First-principles data

MnRu4Al5 (P4/mmm) by DFT (r2SCAN) -> Bader volume averaged over Mn sites 15.4 Å3, Bader volume averaged over Ru sites 22.5 Å3, Bader volume averaged over Al sites 5.9 Å3
Hf₂PdPtSn₂ (Pm) by DFT (r2SCAN) -> Bader volume averaged over Hf sites 15.1 Å3, Bader volume averaged over Pd sites 23.3 Å3, Bader volume averaged over Pt sites 26.7 Å3, Bader volume averaged over Sn sites 23.5 Å3
Al₂MoO₆ (P4₂/mnm) by DFT (r2SCAN) -> Bader volume averaged over Al sites 3.2 Å3, Bader volume averaged over Mo sites 8.2 Å3, Bader volume averaged over O sites 11.9 Å3
BaCaYSbO₆ (F4̄3m) by DFT (r2SCAN) -> Bader volume averaged over Ba sites 22.3 Å3, Bader volume averaged over Ca sites 14.5 Å3, Bader volume averaged over Y sites 11.5 Å3, Bader volume averaged over Sb sites 8.5 Å3, Bader volume averaged over O sites 14.7 Å3
Sc2SeBr2 (R-3m) by r2SCAN+rVV10 -> Bader volume averaged over Sc sites 11.5 Å3, Bader volume averaged over Se sites 28.1 Å3, Bader volume averaged over Br sites 34.6 Å3
NbS₄ (C2/c) by r2SCAN+rVV10 -> Bader volume averaged over Nb sites 12.3 Å3, Bader volume averaged over S sites 25.0 Å3
HfBeB (P6̄m2) by DFT (r2SCAN) -> Bader volume averaged over Hf sites 12.8 Å3, Bader volume averaged over Be sites 3.2 Å3, Bader volume averaged over B sites 17.7 Å3
Hf₂W₄Al₃C₃ (C2/c) by DFT (r2SCAN) -> Bader volume averaged over Hf sites 14.2 Å3, Bader volume averaged over W sites 18.9 Å3, Bader volume averaged over Al sites 11.0 Å3, Bader volume averaged over C sites 10.1 Å3